DFT results

hybrid DFT (HSE06) gives Co5Se4I2 (space group P-4m2) a theoretical direct band gap of 2.49 eV.
HSEsol gives ordered SrSe$_{0.5}$S$_{0.5}$ (space group R$\bar{3}$m, rhombohedral) a theoretical direct band gap of 3.60 eV, a mass per unit volume of 4.21 g/cm3 and an E$_{hull}$ (compound itself excluded from the hull) of 6 meV/atom.
HSE06+D3 gives TlHgAuSe$_2$ (space group P2/c, monoclinic) a theoretical direct band gap of 1.14 eV, a mass per unit volume of 9.63 g/cm3 and an E$_{hull}$ (compound itself excluded from the hull) of 56 meV/atom.
r²SCAN+U gives Mn$_2$V$_3$O$_8$ (space group R$\bar{3}$, rhombohedral) a theoretical direct band gap of 1.23 eV.
hybrid DFT (HSE06) predicts that CsMnWBr$_6$ (space group F$\bar{4}$3m, cubic) has a theoretical direct band gap of 1.92 eV.
r²SCANh gives SbTeI (space group C2/m, monoclinic) a theoretical direct band gap of 1.80 eV, a mass per unit volume of 5.53 g/cm3 and an E$_{hull}$ (compound itself excluded from the hull) of -30 meV/atom. Experiment gives SbTeI (orthorhombic) a density of 5.96 g/cm³ (X-ray density).
HSEsol gives NaAgCl$_4$ (space group P2$_1$/c, monoclinic) a theoretical direct band gap of 2.34 eV, a mass per unit volume of 2.92 g/cm3 and an E$_{hull}$ (compound itself excluded from the hull) of 43 meV/atom.
DFT (r2SCAN) predicts that K2CaSnI6 (space group P21/m) has a theoretical direct band gap of 2.70 eV.
hybrid DFT (HSE06) predicts that BaAg$_2$SnTe$_4$ (space group I222, orthorhombic) has a theoretical direct band gap of 0.30 eV.
hybrid DFT (HSE06) predicts that SrHfGeO$_5$ (space group C2/c, monoclinic) has a theoretical direct band gap of 5.49 eV, a mass per unit volume of 6.18 g/cm3 and an E$_{hull}$ (compound itself excluded from the hull) of -17 meV/atom.
DFT (r2SCAN) predicts that MgZn$_2$P$_2$ (space group P6$_3$mc, hexagonal) has a theoretical direct band gap of 1.69 eV.
PBE0 predicts that LiPbGaF$_6$ (space group P$\bar{3}$1c, trigonal) has a theoretical direct band gap of 7.44 eV, a theoretical band gap with SOC of 6.68 eV, a mass per unit volume of 5.33 g/cm3 and an E$_{hull}$ (compound itself excluded from the hull) of -13 meV/atom.
hybrid DFT (HSE06) predicts that Cs$_2$HgI$_4$ (space group Pnma, orthorhombic) has a theoretical direct band gap of 2.92 eV and a theoretical band gap with SOC of 2.70 eV.
hybrid DFT (HSE06) predicts that RbAuCl$_3$ (space group C2/m, monoclinic) has a theoretical direct band gap of 0.99 eV.
hybrid DFT (HSE06) predicts that monoclinic Bi4IrI3 (space group C2/m) has a theoretical direct band gap of 0.52 eV.
hybrid DFT (HSE06) predicts that Rb$_2$Pd$_3$Se$_4$ (space group Fmmm, orthorhombic) has a theoretical direct band gap of 1.89 eV.
r²SCAN0 predicts that MgHfF$_6$ (space group P312, trigonal) has a theoretical direct band gap of 10.76 eV, a mass per unit volume of 4.05 g/cm3 and an E$_{hull}$ (compound itself excluded from the hull) of 154 meV/atom.
r²SCANh predicts that Ba$_2$Sr$_2$Nb$_2$O$_9$ (space group C2/c, monoclinic) has a theoretical direct band gap of 4.53 eV, a mass per unit volume of 5.75 g/cm3 and an E$_{hull}$ (compound itself excluded from the hull) of 3 meV/atom.
hybrid DFT (HSE06) gives AgCO$_3$ (space group C2/m, monoclinic) a theoretical direct band gap of 0.64 eV.
hybrid DFT (HSE06) gives Bi$_2$O$_3$ (space group P4/nmm, tetragonal) a theoretical direct band gap of 1.56 eV. When Bi2O3 (β, tetragonal, P-421c) is measured, the band gap is 2.58 eV.
hybrid DFT (HSE06) predicts that K3CoO2(O2) (space group Pmma) has a theoretical direct band gap of 1.65 eV and a mass per unit volume of 2.47 g/cm3.
r²SCAN+rVV10 predicts that RbMgNbO$_4$ (space group P2$_1$/m, monoclinic) has a theoretical direct band gap of 3.43 eV.
hybrid DFT (HSE06) gives KAgO (space group Cmcm) a theoretical direct band gap of 2.10 eV.
DFT (PBE) predicts that Tl$_2$SnS$_3$ (space group Cmcm, orthorhombic) has a theoretical direct band gap of 0.91 eV. In experiments on Tl2SnS3 (monoclinic, C2/m), the band gap is 1.44 eV.